First-principles data

According to DFT-PBEsol, the band of the rock of CH3 bonded to Si (the highest in wavenumber of 3 such; 3 modes per cell) at the reacting site before the step O-SiMe3* + ZrCl4 → O-ZrCl3* + SiMe3Cl (earlier: SiMe3(NMe2) binds at O-H and loses NMe2 as HNMe2) on α-cristobalite SiO₂(101) surface with 4.9 single silanol groups per nm² (slab model with a cell area of 1.6 nm²) (remark: such values missed their lab check in r2SCAN+rVV10) has an intensity-weighted mean harmonic frequency of 830 cm-1.